monoclinic Ti6C3O2N in C2/m
functional: DFT-r2SCAN
absorption cross section per particle volume (C_abs/V) for a small sphere immersed in water, 400 to 700 nm: 26 μm²/μm³
absorption cross section per particle volume (C_abs/V) for a small sphere immersed in water, 700 to 1350 nm: 5.9 μm²/μm³

orthorhombic intermetallic Ni3Pd3Sn2 in Pmmm
functional: DFT-r2SCAN
absorption cross section per particle volume (C_abs/V) for a small sphere immersed in water, 400 to 700 nm: 16 μm²/μm³
absorption cross section per particle volume (C_abs/V) for a small sphere immersed in water, 700 to 1350 nm: 2.8 μm²/μm³

Sr2CaPd4Bi3 in P-4m2
functional: r²SCAN+rVV10
absorption cross section per particle volume (C_abs/V) for a small sphere immersed in water, 400 to 700 nm: 20 μm²/μm³
absorption cross section per particle volume (C_abs/V) for a small sphere immersed in water, 700 to 1350 nm: 8.0 μm²/μm³

monoclinic Gd2Mo2C3 (gadolinium molybdenum carbide) in C2/m
functional: DFT-r2SCAN
absorption cross section per particle volume (C_abs/V) for a small sphere immersed in water, 400 to 700 nm: 17 μm²/μm³
absorption cross section per particle volume (C_abs/V) for a small sphere immersed in water, 700 to 1350 nm: 6.0 μm²/μm³

orthorhombic PtZr6N4 (platinum zirconium nitride) in Cmcm
functional: DFT-r2SCAN
absorption cross section per particle volume (C_abs/V) for a small sphere immersed in water, 400 to 700 nm: 24 μm²/μm³
absorption cross section per particle volume (C_abs/V) for a small sphere immersed in water, 700 to 1350 nm: 4.6 μm²/μm³

cubic Pr3Ni6Si2 (praseodymium nickel silicide) in Im-3m
functional: DFT-r2SCAN
absorption cross section per particle volume (C_abs/V) for a small sphere immersed in water, 400 to 700 nm: 16 μm²/μm³
absorption cross section per particle volume (C_abs/V) for a small sphere immersed in water, 700 to 1350 nm: 3.1 μm²/μm³

hexagonal Hf4ZnC3 (hafnium zinc carbide) in P6_3/mmc
functional: DFT-r2SCAN
absorption cross section per particle volume (C_abs/V) for a small sphere immersed in water, 400 to 700 nm: 17 μm²/μm³
absorption cross section per particle volume (C_abs/V) for a small sphere immersed in water, 700 to 1350 nm: 6.3 μm²/μm³

tetragonal BaCuTe2S4 in I-42m
functional: DFT-r2SCAN
absorption cross section per particle volume (C_abs/V) for a small sphere immersed in water, 400 to 700 nm: 20 μm²/μm³
absorption cross section per particle volume (C_abs/V) for a small sphere immersed in water, 700 to 1350 nm: 6.8 μm²/μm³

orthorhombic intermetallic Sr4Zn3In in Pmm2
functional: DFT-r2SCAN
absorption cross section per particle volume (C_abs/V) for a small sphere immersed in water, 400 to 700 nm: 40 μm²/μm³
absorption cross section per particle volume (C_abs/V) for a small sphere immersed in water, 700 to 1350 nm: 6.9 μm²/μm³

Co2Ni5Ir in Immm
functional: DFT-r2SCAN
absorption cross section per particle volume (C_abs/V) for a small sphere immersed in water, 400 to 700 nm: 11 μm²/μm³
absorption cross section per particle volume (C_abs/V) for a small sphere immersed in water, 700 to 1350 nm: 3.1 μm²/μm³

tetragonal Ca2LaInN (calcium lanthanum indium nitride) in P4/mmm
functional: r²SCAN+rVV10
absorption cross section per particle volume (C_abs/V) for a small sphere immersed in water, 400 to 700 nm: 14 μm²/μm³
absorption cross section per particle volume (C_abs/V) for a small sphere immersed in water, 700 to 1350 nm: 9.2 μm²/μm³

Mg4RuPtSi2 in P-6m2
functional: DFT-r2SCAN
absorption cross section per particle volume (C_abs/V) for a small sphere immersed in water, 400 to 700 nm: 17 μm²/μm³
absorption cross section per particle volume (C_abs/V) for a small sphere immersed in water, 700 to 1350 nm: 4.4 μm²/μm³

tetragonal intermetallic LaPd4Zn8 in I4/mmm
functional: DFT-r2SCAN
absorption cross section per particle volume (C_abs/V) for a small sphere immersed in water, 400 to 700 nm: 23 μm²/μm³
absorption cross section per particle volume (C_abs/V) for a small sphere immersed in water, 700 to 1350 nm: 3.7 μm²/μm³

Mg6GaSn in P4/mmm
functional: DFT-r2SCAN
absorption cross section per particle volume (C_abs/V) for a small sphere immersed in water, 400 to 700 nm: 8.0 μm²/μm³
absorption cross section per particle volume (C_abs/V) for a small sphere immersed in water, 700 to 1350 nm: 3.4 μm²/μm³

tetragonal intermetallic HfTi3Pd12 in P4/mmm
functional: DFT-r2SCAN
absorption cross section per particle volume (C_abs/V) for a small sphere immersed in water, 400 to 700 nm: 8.0 μm²/μm³
absorption cross section per particle volume (C_abs/V) for a small sphere immersed in water, 700 to 1350 nm: 1.8 μm²/μm³

cubic intermetallic La4RhGa12 in Im-3m
functional: DFT-r2SCAN
absorption cross section per particle volume (C_abs/V) for a small sphere immersed in water, 400 to 700 nm: 13 μm²/μm³
absorption cross section per particle volume (C_abs/V) for a small sphere immersed in water, 700 to 1350 nm: 3.8 μm²/μm³

orthorhombic intermetallic CaRh2Al3 in Cmcm
functional: DFT-r2SCAN
absorption cross section per particle volume (C_abs/V) for a small sphere immersed in water, 400 to 700 nm: 26 μm²/μm³
absorption cross section per particle volume (C_abs/V) for a small sphere immersed in water, 700 to 1350 nm: 7.0 μm²/μm³

cubic intermetallic YScMgAl in F-43m
functional: DFT-r2SCAN
absorption cross section per particle volume (C_abs/V) for a small sphere immersed in water, 400 to 700 nm: 16 μm²/μm³
absorption cross section per particle volume (C_abs/V) for a small sphere immersed in water, 700 to 1350 nm: 4.2 μm²/μm³

rhombohedral intermetallic ScCoNi2Ga4 in R-3m
functional: DFT-r2SCAN
absorption cross section per particle volume (C_abs/V) for a small sphere immersed in water, 400 to 700 nm: 18 μm²/μm³
absorption cross section per particle volume (C_abs/V) for a small sphere immersed in water, 700 to 1350 nm: 6.4 μm²/μm³

cubic Sr3AgN (strontium silver nitride) in Pm-3m
functional: r²SCAN+rVV10
absorption cross section per particle volume (C_abs/V) for a small sphere immersed in water, 400 to 700 nm: 19 μm²/μm³
absorption cross section per particle volume (C_abs/V) for a small sphere immersed in water, 700 to 1350 nm: 25 μm²/μm³

Ca2PtGe3 in P6/mmm
functional: DFT-r2SCAN
absorption cross section per particle volume (C_abs/V) for a small sphere immersed in water, 400 to 700 nm: 11 μm²/μm³
absorption cross section per particle volume (C_abs/V) for a small sphere immersed in water, 700 to 1350 nm: 10 μm²/μm³

cubic intermetallic MgZrRhPd in F-43m
functional: DFT-r2SCAN
absorption cross section per particle volume (C_abs/V) for a small sphere immersed in water, 400 to 700 nm: 17 μm²/μm³
absorption cross section per particle volume (C_abs/V) for a small sphere immersed in water, 700 to 1350 nm: 8.6 μm²/μm³

monoclinic Y6Si2SeS3 in C2/m
functional: DFT-r2SCAN
absorption cross section per particle volume (C_abs/V) for a small sphere immersed in water, 400 to 700 nm: 18 μm²/μm³
absorption cross section per particle volume (C_abs/V) for a small sphere immersed in water, 700 to 1350 nm: 13 μm²/μm³

Pd3Pt2In2 in C2/m
functional: DFT-r2SCAN
absorption cross section per particle volume (C_abs/V) for a small sphere immersed in water, 400 to 700 nm: 21 μm²/μm³
absorption cross section per particle volume (C_abs/V) for a small sphere immersed in water, 700 to 1350 nm: 5.1 μm²/μm³

tetragonal intermetallic CoNiPt6 in P4/mmm
functional: DFT-r2SCAN
absorption cross section per particle volume (C_abs/V) for a small sphere immersed in water, 400 to 700 nm: 11 μm²/μm³
absorption cross section per particle volume (C_abs/V) for a small sphere immersed in water, 700 to 1350 nm: 2.6 μm²/μm³

monoclinic TiIrTe4 (titanium iridium telluride) in P2/m
functional: r²SCAN+rVV10
absorption cross section per particle volume (C_abs/V) for a small sphere immersed in water, 400 to 700 nm: 13 μm²/μm³
absorption cross section per particle volume (C_abs/V) for a small sphere immersed in water, 700 to 1350 nm: 4.9 μm²/μm³

tetragonal intermetallic ZrTiCu4 in P4/mmm
functional: DFT-r2SCAN
absorption cross section per particle volume (C_abs/V) for a small sphere immersed in water, 400 to 700 nm: 15 μm²/μm³
absorption cross section per particle volume (C_abs/V) for a small sphere immersed in water, 700 to 1350 nm: 4.6 μm²/μm³

monoclinic Ba2SrLaO4 (barium strontium lanthanum oxide) in P2/m
functional: DFT-r2SCAN
absorption cross section per particle volume (C_abs/V) for a small sphere immersed in water, 400 to 700 nm: 5.9 μm²/μm³
absorption cross section per particle volume (C_abs/V) for a small sphere immersed in water, 700 to 1350 nm: 40 μm²/μm³

monoclinic Ba5LaS6 (barium lanthanum sulfide) in C2/m
functional: r²SCAN+rVV10
absorption cross section per particle volume (C_abs/V) for a small sphere immersed in water, 400 to 700 nm: 0.60 μm²/μm³
absorption cross section per particle volume (C_abs/V) for a small sphere immersed in water, 700 to 1350 nm: 8.6 μm²/μm³

La2Ni4GeAs3 in P-4m2
functional: DFT-r2SCAN
absorption cross section per particle volume (C_abs/V) for a small sphere immersed in water, 400 to 700 nm: 17 μm²/μm³
absorption cross section per particle volume (C_abs/V) for a small sphere immersed in water, 700 to 1350 nm: 8.0 μm²/μm³

tetragonal intermetallic Rh2TaGa in I4/mmm
functional: DFT-r2SCAN
absorption cross section per particle volume (C_abs/V) for a small sphere immersed in water, 400 to 700 nm: 8.0 μm²/μm³
absorption cross section per particle volume (C_abs/V) for a small sphere immersed in water, 700 to 1350 nm: 4.2 μm²/μm³

LaPd2Zn2 in C2/m
functional: DFT-r2SCAN
absorption cross section per particle volume (C_abs/V) for a small sphere immersed in water, 400 to 700 nm: 23 μm²/μm³
absorption cross section per particle volume (C_abs/V) for a small sphere immersed in water, 700 to 1350 nm: 5.1 μm²/μm³